Computed values

## tetragonal YbCoIn5 in P4/mmm, neutral In antisite on the Yb site (In(Yb)), 28-atom cell
DFT (LDA) results
remark: doubtful
density of states within about 0.4 eV of the Fermi energy: 0.526 states/eV per atom

## hexagonal ScOsGe in P-62m, neutral Os-site vacancy (V(Os)), 27-atom cell
DFT-PBEsol results
density of states within about 0.4 eV of the Fermi energy: 0.393 states/eV per atom

## monoclinic Mg5Au6Ga in C2/m, neutral Ga antisite on the Mg site (Ga(Mg)) (next to 8 Au, 2 Ga and 4 Mg), 24-atom cell
HSE03 results
remark: doubtful
density of states within about 0.4 eV of the Fermi energy: 0.286 states/eV per atom

## tetragonal MnFe2Ni3 in P4/nmm
DFT-HSE06 results
density of states within about 0.4 eV of the Fermi energy: 0.424 states/eV per atom
spin polarization near the Fermi level: -53.79 %
maximum spin magnetic moment on a single atom: 3.728 μ_B

## tetragonal Pd4AuIn3 in P4/mmm
mBEEF results
density of states within about 0.4 eV of the Fermi energy: 0.356 states/eV per atom

## tetragonal NbPt6In in P4/mmm, neutral C in an interstitial position (C(i)), 32-atom cell
DFT-HSE06 results
density of states within about 0.4 eV of the Fermi energy: 0.472 states/eV per atom

## tetragonal MgAg5Zn in P4/mmm, neutral Ag-site vacancy (V(Ag)) (12-fold site), 28-atom cell
DFT-HSE06 results
density of states within about 0.4 eV of the Fermi energy: 0.281 states/eV per atom

## Ag3AuGa3 in Amm2
DFT-PBEsol results
density of states within about 0.4 eV of the Fermi energy: 0.352 states/eV per atom

## A-site-ordered perovskite YCr4Cu3O12, Mn on the Cr site (Mn(Cr)), 1 in 8
DFT-PBEsol results
density of states within about 0.4 eV of the Fermi energy: 0.401 states/eV per atom
spin polarization near the Fermi level: 63.27 %
total magnetic moment per cell: 13.03 μ_B
maximum spin magnetic moment on a single atom: 2.410 μ_B

## orthorhombic Cu2ZnSnSe2Te2 in Fmm2
DFT (LDA) results
remark: doubtful: the average over energy may be far from the value at the Fermi level itself, and can even change the other way
density of states within about 0.4 eV of the Fermi energy: 0.195 states/eV per atom

## trigonal Ti3InS6 in P-3m1, As on the S site (As(S)) (site 1 of 3), 1 in 18
vdW-DF2 results
density of states within about 0.4 eV of the Fermi energy: 0.373 states/eV per atom

## rock-salt YS
SCAN results
density of states within about 0.4 eV of the Fermi energy: 0.453 states/eV per atom

## monoclinic Y6As3TeS2 in C2/m
MS-PBEl results
density of states within about 0.4 eV of the Fermi energy: 0.322 states/eV per atom

## orthorhombic NiPt2AgCu4 in Pmm2
DFT (LDA) results
density of states within about 0.4 eV of the Fermi energy: 0.714 states/eV per atom

## monoclinic Ta2WMo8 in C2/m
SG4 results
density of states within about 0.4 eV of the Fermi energy: 0.513 states/eV per atom

## tetragonal MgTi2Ir2Co2Al in P-4m2, Zn on the Al site (Zn(Al)), 1 in 4
N12 results
density of states within about 0.4 eV of the Fermi energy: 0.467 states/eV per atom
spin polarization near the Fermi level: 34.85 %
total magnetic moment per cell: 2.969 μ_B
maximum spin magnetic moment on a single atom: 0.490 μ_B